Formula; System; Functional; Remark; Result
gaseous NbF2Cl; name: chlorodifluoroniobium; binary-encounter-Bethe (BEB) theory on G0W0 levels//ωB97X-D3(BJ); not checked against measurements; "electron-impact TICS at 10 eV 0.174 Å²; electron-impact TICS at 12 eV 0.473 Å²; electron-impact TICS at 15 eV 1.54 Å²; electron-impact TICS at 20 eV 3.75 Å²; electron-impact TICS at 30 eV 6.88 Å²; electron-impact TICS at 50 eV 9.54 Å²"
gaseous InMe2(OH); name: hydroxodimethylindium; binary-encounter-Bethe (BEB) theory on G0W0 levels//ωB97X-D3(BJ); not checked against measurements; "electron-impact TICS at 10 eV 0.0320 Å²; electron-impact TICS at 12 eV 0.558 Å²; electron-impact TICS at 15 eV 1.80 Å²; electron-impact TICS at 20 eV 4.63 Å²; electron-impact TICS at 30 eV 8.60 Å²; electron-impact TICS at 50 eV 12.1 Å²"
gaseous TaF2; name: tantalum difluoride; binary-encounter-Bethe (BEB) theory on Hartree-Fock orbitals with an ωB97M-V threshold; "not checked against measurements; a ground state's spin is unsure"; "electron-impact TICS at 10 eV 0.359 Å²; electron-impact TICS at 12 eV 0.919 Å²; electron-impact TICS at 15 eV 1.62 Å²"
gaseous SeH(hmds); name: (bis(trimethylsilyl)amido)hydridoselenium; binary-encounter-Bethe (BEB) theory on G0W0 levels//ωB97X-D3(BJ); not checked against measurements; "electron-impact TICS at 10 eV 0.439 Å²; electron-impact TICS at 12 eV 1.72 Å²; electron-impact TICS at 15 eV 5.40 Å²; electron-impact TICS at 20 eV 13.5 Å²; electron-impact TICS at 30 eV 24.4 Å²; electron-impact TICS at 50 eV 32.3 Å²"
gaseous Ru(O2CH)3; name: tris(formato)ruthenium; binary-encounter-Bethe (BEB) theory on G0W0 levels//ωB97X-D3(BJ); not checked against measurements; "electron-impact TICS at 10 eV 0.0340 Å²; electron-impact TICS at 12 eV 0.460 Å²; electron-impact TICS at 15 eV 2.22 Å²; electron-impact TICS at 20 eV 5.96 Å²; electron-impact TICS at 30 eV 12.2 Å²; electron-impact TICS at 50 eV 18.3 Å²"
gaseous Hf(CH2Ph)Cl3; name: (benzyl)trichlorohafnium; binary-encounter-Bethe (BEB) theory on G0W0 levels//ωB97X-D3(BJ); not checked against measurements; "electron-impact TICS at 10 eV 0.266 Å²; electron-impact TICS at 12 eV 1.20 Å²; electron-impact TICS at 15 eV 5.14 Å²; electron-impact TICS at 20 eV 12.4 Å²; electron-impact TICS at 30 eV 22.2 Å²; electron-impact TICS at 50 eV 29.7 Å²"
gaseous RuCl2Br; name: bromodichlororuthenium; binary-encounter-Bethe (BEB) theory on G0W0 levels//ωB97X-D3(BJ); not checked against measurements; "electron-impact TICS at 10 eV 0.0150 Å²; electron-impact TICS at 12 eV 0.539 Å²; electron-impact TICS at 15 eV 2.89 Å²; electron-impact TICS at 20 eV 6.97 Å²; electron-impact TICS at 30 eV 12.0 Å²; electron-impact TICS at 50 eV 15.7 Å²"
gaseous IrI4; name: iridium tetraiodide; binary-encounter-Bethe (BEB) theory on G0W0 levels//ωB97X-D3(BJ); not checked against measurements; "electron-impact TICS at 10 eV 1.02 Å²; electron-impact TICS at 12 eV 3.99 Å²; electron-impact TICS at 15 eV 9.54 Å²; electron-impact TICS at 20 eV 16.6 Å²; electron-impact TICS at 30 eV 24.6 Å²; electron-impact TICS at 50 eV 28.9 Å²"
gaseous WF4; name: tungsten tetrafluoride; binary-encounter-Bethe (BEB) theory on G0W0 levels//ωB97X-D3(BJ); not checked against measurements; "electron-impact TICS at 10 eV 0.0497 Å²; electron-impact TICS at 12 eV 0.309 Å²; electron-impact TICS at 15 eV 0.662 Å²; electron-impact TICS at 20 eV 1.91 Å²; electron-impact TICS at 30 eV 4.62 Å²; electron-impact TICS at 50 eV 7.36 Å²"
gaseous SiF2(SH); name: difluoro(sulfanyl)silicon; binary-encounter-Bethe (BEB) theory on G0W0 levels//ωB97X-D3(BJ); not checked against measurements; "electron-impact TICS at 10 eV 0.0424 Å²; electron-impact TICS at 12 eV 0.341 Å²; electron-impact TICS at 15 eV 1.07 Å²; electron-impact TICS at 20 eV 2.76 Å²; electron-impact TICS at 30 eV 5.54 Å²; electron-impact TICS at 50 eV 7.95 Å²"
gaseous TaPhF4; name: tetrafluoro(phenyl)tantalum; binary-encounter-Bethe (BEB) theory on G0W0 levels//ωB97X-D3(BJ); not checked against measurements; "electron-impact TICS at 10 eV 0.0425 Å²; electron-impact TICS at 12 eV 0.679 Å²; electron-impact TICS at 15 eV 2.10 Å²; electron-impact TICS at 20 eV 6.18 Å²; electron-impact TICS at 30 eV 13.0 Å²; electron-impact TICS at 50 eV 19.2 Å²"
gaseous V(SMe)4; name: tetrakis(methanethiolato)vanadium; binary-encounter-Bethe (BEB) theory on Hartree-Fock orbitals with an ωB97M-V threshold; "not checked against measurements; its ionization threshold is unsure"; "electron-impact TICS at 10 eV 0.289 Å²; electron-impact TICS at 12 eV 1.99 Å²; electron-impact TICS at 15 eV 5.57 Å²; electron-impact TICS at 20 eV 12.2 Å²; electron-impact TICS at 30 eV 21.2 Å²; electron-impact TICS at 50 eV 28.2 Å²"
gaseous AgCl(CNMe); name: chloro(methyl isocyanide)silver; binary-encounter-Bethe (BEB) theory on G0W0 levels//ωB97X-D3(BJ); not checked against measurements; "electron-impact TICS at 10 eV 0.313 Å²; electron-impact TICS at 12 eV 1.30 Å²; electron-impact TICS at 15 eV 3.30 Å²; electron-impact TICS at 20 eV 6.60 Å²; electron-impact TICS at 30 eV 11.4 Å²; electron-impact TICS at 50 eV 15.3 Å²"
gaseous Ga(NCO)2; name: bis(isocyanato)gallium; binary-encounter-Bethe (BEB) theory on G0W0 levels//ωB97X-D3(BJ); not checked against measurements; "electron-impact TICS at 10 eV 0.0487 Å²; electron-impact TICS at 12 eV 0.286 Å²; electron-impact TICS at 15 eV 1.28 Å²; electron-impact TICS at 20 eV 3.47 Å²; electron-impact TICS at 30 eV 7.09 Å²; electron-impact TICS at 50 eV 10.7 Å²"
gaseous InCl(NEt2); name: chloro(diethylamido)indium; binary-encounter-Bethe (BEB) theory on G0W0 levels//ωB97X-D3(BJ); not checked against measurements; "electron-impact TICS at 10 eV 0.386 Å²; electron-impact TICS at 12 eV 1.65 Å²; electron-impact TICS at 15 eV 4.24 Å²; electron-impact TICS at 20 eV 9.14 Å²; electron-impact TICS at 30 eV 16.0 Å²; electron-impact TICS at 50 eV 21.5 Å²"
gaseous Rh(hfac)(C2H4); name: (ethylene)(hexafluoroacetylacetonato)rhodium; binary-encounter-Bethe (BEB) theory on Hartree-Fock orbitals with an ωB97M-V threshold; not checked against measurements; "electron-impact TICS at 10 eV 0.242 Å²; electron-impact TICS at 12 eV 0.863 Å²; electron-impact TICS at 15 eV 2.39 Å²; electron-impact TICS at 20 eV 5.74 Å²"
gaseous PH2(iPr); name: isopropylphosphine; binary-encounter-Bethe (BEB) theory on G0W0 levels//ωB97X-D3(BJ); not checked against measurements; "electron-impact TICS at 10 eV 0.0965 Å²; electron-impact TICS at 12 eV 0.547 Å²; electron-impact TICS at 15 eV 2.03 Å²; electron-impact TICS at 20 eV 5.24 Å²; electron-impact TICS at 30 eV 9.76 Å²; electron-impact TICS at 50 eV 13.1 Å²"
gaseous Sb(vinyl)Cl2; name: dichloro(vinyl)antimony; binary-encounter-Bethe (BEB) theory on G0W0 levels//ωB97X-D3(BJ); not checked against measurements; "electron-impact TICS at 10 eV 0.0135 Å²; electron-impact TICS at 12 eV 0.619 Å²; electron-impact TICS at 15 eV 2.98 Å²; electron-impact TICS at 20 eV 6.98 Å²; electron-impact TICS at 30 eV 12.3 Å²; electron-impact TICS at 50 eV 16.1 Å²"
gaseous Zr(OMe)4(PH3); name: tetramethoxo(phosphine)zirconium; binary-encounter-Bethe (BEB) theory on Hartree-Fock orbitals with an ωB97M-V threshold; not checked against measurements; "electron-impact TICS at 10 eV 0.100 Å²; electron-impact TICS at 12 eV 0.602 Å²; electron-impact TICS at 15 eV 2.70 Å²; electron-impact TICS at 20 eV 7.85 Å²; electron-impact TICS at 30 eV 16.1 Å²; electron-impact TICS at 50 eV 23.3 Å²"
gaseous COI2; name: diiodooxocarbon; binary-encounter-Bethe (BEB) theory on G0W0 levels//ωB97X-D3(BJ); not checked against measurements; "electron-impact TICS at 10 eV 0.0232 Å²; electron-impact TICS at 12 eV 1.24 Å²; electron-impact TICS at 15 eV 3.49 Å²; electron-impact TICS at 20 eV 6.68 Å²; electron-impact TICS at 30 eV 10.7 Å²; electron-impact TICS at 50 eV 13.3 Å²"
gaseous FeI2(CO)3; name: tricarbonyldiiodoiron; binary-encounter-Bethe (BEB) theory on G0W0 levels//ωB97X-D3(BJ); "not checked against measurements; a ground state's spin is unsure"; "electron-impact TICS at 10 eV 0.535 Å²; electron-impact TICS at 12 eV 2.51 Å²; electron-impact TICS at 15 eV 5.43 Å²; electron-impact TICS at 20 eV 9.67 Å²; electron-impact TICS at 30 eV 16.3 Å²; electron-impact TICS at 50 eV 21.4 Å²"
gaseous Si(allyl)Cl3; name: (allyl)trichlorosilane; binary-encounter-Bethe (BEB) theory on G0W0 levels//ωB97X-D3(BJ); not checked against measurements; "electron-impact TICS at 10 eV 0.00224 Å²; electron-impact TICS at 12 eV 0.305 Å²; electron-impact TICS at 15 eV 2.48 Å²; electron-impact TICS at 20 eV 7.37 Å²; electron-impact TICS at 30 eV 14.2 Å²; electron-impact TICS at 50 eV 19.6 Å²"
gaseous RuCl3; name: ruthenium trichloride; binary-encounter-Bethe (BEB) theory on Hartree-Fock orbitals with an ωB97M-V threshold; not checked against measurements; "electron-impact TICS at 10 eV 0.00501 Å²; electron-impact TICS at 12 eV 0.113 Å²; electron-impact TICS at 15 eV 1.31 Å²"
gaseous Mn(OH)(acac); name: (acetylacetonato)(hydroxo)manganese; binary-encounter-Bethe (BEB) theory on G0W0 levels//ωB97X-D3(BJ); not checked against measurements; "electron-impact TICS at 10 eV 0.182 Å²; electron-impact TICS at 12 eV 0.899 Å²; electron-impact TICS at 15 eV 2.63 Å²; electron-impact TICS at 20 eV 6.88 Å²; electron-impact TICS at 30 eV 13.3 Å²; electron-impact TICS at 50 eV 19.3 Å²"